First-principles data

atomic Cl adsorbed on N-terminated ε-TaN(10-11) by rev-vdW-DF2 => shortest Cl–Ta bond length between adsorbate and surface 2.46 Å